{"formula": "solid Ga(Me)3", "case": "molecular crystal, space group C2/c, 8 formula units per primitive cell", "xc": "rev-vdW-DF2", "remark": "this method missed its lab check on differences between like compounds", "ZPE(gas) − ZPE(crystal) [kJ mol⁻¹]": -5.2}
{"formula": "solid Ni(C12H28NP2Se)2 (C12H28NP2Se has SMILES CC(C)P(N=P([Se-])(C(C)C)C(C)C)C(C)C)", "case": "molecular crystal, space group P21/c, 2 formula units per primitive cell", "xc": "rev-vdW-DF2", "remark": "this method missed its lab check on differences between like compounds", "ZPE(gas) − ZPE(crystal) [kJ mol⁻¹]": -3.6}
{"formula": "sublimation 1/2 Zn2(C10H24N3O)2(Me)2(s) → ZnC11H27N3O(g) (C10H24N3O has SMILES CN(C)CC([O-])(CN(C)C)CN(C)C)", "case": "molecular crystal, space group P21/c, 2 formula units per primitive cell", "xc": "rev-vdW-DF2", "remark": "this method missed its lab check on differences between like compounds", "ZPE(gas) − ZPE(crystal) [kJ mol⁻¹]": -4.9}
{"formula": "solid Rh(acac)(C2H4)2", "case": "molecular crystal, space group Pnma, 4 formula units per primitive cell", "xc": "rev-vdW-DF2", "remark": "this method missed its lab check on differences between like compounds", "ZPE(gas) − ZPE(crystal) [kJ mol⁻¹]": -3.4}
{"formula": "solid C8H12O8Si (SMILES CC(=O)O[Si](OC(C)=O)(OC(C)=O)OC(C)=O)", "case": "molecular crystal, space group P-421c, 2 formula units per primitive cell", "xc": "rev-vdW-DF2", "remark": "this method missed its lab check on differences between like compounds", "ZPE(gas) − ZPE(crystal) [kJ mol⁻¹]": -5.5}
{"formula": "SnBr4 crystal", "case": "molecular crystal, space group P21/c, 4 formula units per primitive cell", "xc": "rev-vdW-DF2", "remark": "this method missed its lab check on differences between like compounds", "ZPE(gas) − ZPE(crystal) [kJ mol⁻¹]": -1.2}
{"formula": "solid Cu(C11H19O2)(C8H18Si2) (C11H19O2 has SMILES CC(C)CC(=O)C=C([O-])C(C)(C)C, C8H18Si2 has SMILES C[Si](C)(C)C#C[Si](C)(C)C)", "case": "molecular crystal, space group P21/c, 4 formula units per primitive cell", "xc": "rev-vdW-DF2", "remark": "this method missed its lab check on differences between like compounds", "ZPE(gas) − ZPE(crystal) [kJ mol⁻¹]": -4.2}
{"formula": "sublimation of 2 mol of solid BiI3 to 1 mol of gaseous Bi2I6", "case": "layered structure, space group R-3, 2 formula units per primitive cell", "xc": "rev-vdW-DF2", "remark": "this method missed its lab check on differences between like compounds", "ZPE(gas) − ZPE(crystal) [kJ mol⁻¹]": -1.7}
{"formula": "solid Ni(C4H10O2PS2)2 (C4H10O2PS2 has SMILES CCOP(=S)([S-])OCC)", "case": "molecular crystal, space group P21/c, 2 formula units per primitive cell", "xc": "rev-vdW-DF2", "remark": "this method missed its lab check on differences between like compounds", "ZPE(gas) − ZPE(crystal) [kJ mol⁻¹]": -3.7}
{"formula": "solid C12H27B (SMILES CC(C)(C)B(C(C)(C)C)C(C)(C)C)", "case": "molecular crystal, space group P63", "xc": "rev-vdW-DF2", "remark": "this method missed its lab check on differences between like compounds", "ZPE(gas) − ZPE(crystal) [kJ mol⁻¹]": -0.3}
{"formula": "sublimation 1/2 Al2(C6H12NO)2(Me)4(s) → AlC8H18NO(g) (C6H12NO has SMILES CC([O-])=NC(C)(C)C)", "case": "molecular crystal, space group C2", "xc": "rev-vdW-DF2", "remark": "this method missed its lab check on differences between like compounds", "ZPE(gas) − ZPE(crystal) [kJ mol⁻¹]": -3.9}
{"formula": "solid Ti2(C4H10Se2)Cl8 (C4H10Se2 has SMILES CC[Se][Se]CC)", "case": "molecular crystal, space group P3121, 3 formula units per primitive cell", "xc": "rev-vdW-DF2", "remark": "this method missed its lab check on differences between like compounds", "ZPE(gas) − ZPE(crystal) [kJ mol⁻¹]": -1.8}
{"formula": "Yb(C5H5)3 crystal", "case": "molecular crystal, space group P212121, 4 formula units per primitive cell", "xc": "rev-vdW-DF2", "remark": "this method missed its lab check on differences between like compounds", "ZPE(gas) − ZPE(crystal) [kJ mol⁻¹]": -3.8}
{"formula": "solid Cu(C5H2F7N2)2 (C5H2F7N2 has SMILES N=C(C(F)=C([NH-])C(F)(F)F)C(F)(F)F)", "case": "molecular crystal, space group P21/c, 2 formula units per primitive cell", "xc": "rev-vdW-DF2", "remark": "this method missed its lab check on differences between like compounds", "ZPE(gas) − ZPE(crystal) [kJ mol⁻¹]": -2.9}
{"formula": "the sublimation Al2(NEt2)2(tBu)2Cl2(s) → Al2(NEt2)2(tBu)2Cl2(g)", "case": "molecular crystal, space group P-1, 1 formula unit per primitive cell, hypothetical packing copied from the Ga analogue", "xc": "rev-vdW-DF2", "remark": "this method missed its lab check on differences between like compounds", "ZPE(gas) − ZPE(crystal) [kJ mol⁻¹]": -1.8}
{"formula": "solid Sb4O6 (SMILES [O]1[Sb]2[O][Sb]3[O][Sb]1[O][Sb]([O]2)[O]3)", "case": "molecular crystal, space group Fd-3m, 2 formula units per primitive cell", "xc": "rev-vdW-DF2", "remark": "this method missed its lab check on differences between like compounds", "ZPE(gas) − ZPE(crystal) [kJ mol⁻¹]": -0.5}
{"formula": "sublimation 1/2 Y2(C4H14NSi2)6(s) → YC12H42N3Si6(g) (C4H14NSi2 has SMILES C[SiH](C)[N-][SiH](C)C)", "case": "molecular crystal, space group P-1, 2 formula units per primitive cell", "xc": "rev-vdW-DF2", "remark": "this method missed its lab check on differences between like compounds", "ZPE(gas) − ZPE(crystal) [kJ mol⁻¹]": -11.5}
{"formula": "solid In(C9H11F6N2O)(Me)2 (C9H11F6N2O has SMILES CN(C)CCN=C(C=C([O-])C(F)(F)F)C(F)(F)F)", "case": "molecular crystal, space group P21/c, 4 formula units per primitive cell, an ordered model of a disordered crystal", "xc": "rev-vdW-DF2", "remark": "this method missed its lab check on differences between like compounds", "ZPE(gas) − ZPE(crystal) [kJ mol⁻¹]": -4.1}
{"formula": "AsF5 crystal", "case": "molecular crystal, space group P63/mmc, 2 formula units per primitive cell", "xc": "rev-vdW-DF2", "remark": "this method missed its lab check on differences between like compounds", "ZPE(gas) − ZPE(crystal) [kJ mol⁻¹]": -1.5}
{"formula": "sublimation 1/4 Cu4(C3H9O3P)4(O2CCF3)4(s) → CuC5F3H9O5P(g) (C3H9O3P has SMILES COP(OC)OC)", "case": "molecular crystal, space group P-1, 2 formula units per primitive cell, an ordered model of a disordered crystal", "xc": "rev-vdW-DF2", "remark": "this method missed its lab check on differences between like compounds", "ZPE(gas) − ZPE(crystal) [kJ mol⁻¹]": -3.6}
{"formula": "the sublimation Mo2Cl10(s) → Mo2Cl10(g)", "case": "molecular crystal, space group Pnma, 4 formula units per primitive cell", "xc": "rev-vdW-DF2", "remark": "this method missed its lab check on differences between like compounds; the crystal's electronic state is unsure", "ZPE(gas) − ZPE(crystal) [kJ mol⁻¹]": -1.9}
{"formula": "sublimation of Nb4F20", "case": "molecular crystal, space group C2/m, 1 formula unit per primitive cell", "xc": "rev-vdW-DF2", "remark": "this method missed its lab check on differences between like compounds", "ZPE(gas) − ZPE(crystal) [kJ mol⁻¹]": -4.2}
{"formula": "sublimation Zn4(dmae)4(Me)4(s) → Zn4(dmae)4(Me)4(g)", "case": "molecular crystal, space group P42/n, 2 formula units per primitive cell", "xc": "rev-vdW-DF2", "remark": "this method missed its lab check on differences between like compounds", "ZPE(gas) − ZPE(crystal) [kJ mol⁻¹]": -1.4}
{"formula": "sublimation 1/2 Ti2(C6H15NSi)2(NMe2)4(s) → TiC10H27N3Si(g) (C6H15NSi has SMILES CC(C)(C)[Si](C)(C)[N-2])", "case": "molecular crystal, space group P21/c, 2 formula units per primitive cell", "xc": "rev-vdW-DF2", "remark": "this method missed its lab check on differences between like compounds", "ZPE(gas) − ZPE(crystal) [kJ mol⁻¹]": -4.2}